First-principles data

## P on In's site near the interface of pseudomorphic In0.5Ga0.5As on InP(001), 1.0 Å into the InP from interface 1, at a site bonded to 2 As + 2 P
HSE06 results
remark: one site in one model
total spin magnetic moment (q = +2): 0.00 μ_B
nearest-neighbor distance of the P atom, to P, charge state +2: 2.252 Å
intrinsic atomic orbital charge, P atom, q = +2: 0.39 e